In2N3Sc (space group P-3m1), biaxially strained by -0.75% in the (0001) plane | PBEsol0 | calculated smallest direct gap: 2.891 eV
LaAuZnGa2 (space group I-4m2) | r²SCAN | formation energy: -0.67 eV per atom
AuCMo2 (space group R3m) | HSE06 | calculated band gap: 0.00 eV
CaCo2Ge2 (space group I4/mmm) | PBEsol | resistivity from phonons at 300 K (in the basal plane): 17.68 μΩ cm | resistivity from phonons at 300 K (along c): 9.640 μΩ cm | electron-phonon coupling constant λ: 0.171 | electrons' mean free path at 300 K: 12.65 nm
Hg2BeSeTe2 (space group Imm2), at 3 GPa | r2SCAN+rVV10+SOC | volume: 26.6 Å³ per atom
CaAg2Sn (space group P4/mmm) | HSE06 | calculated band gap: 0.00 eV
Fe3GaGe2 (space group Cmmm) | PBEsol | volume: 13.9 Å³ per atom
AgCo7 (space group P4/mmm) | r²SCAN (remark: doubtful: two programs disagree under PBEsol) | lattice constant c: 14.29 Å
AlB4N5 (space group I-4) | GFN1-xTB (tight binding) | calculated smallest direct gap: 4.822 eV
Nb2ReZn (space group P4/mmm) | BLYP | elastic Debye temperature: 268.8 K
AgAlBaGe2 (space group I-4m2) | LDA | density of states within about 0.2 eV of the Fermi level: 0.369 states/eV per atom
HfIrCu (space group Cmcm) | PBEsol | formation energy: -0.60 eV per atom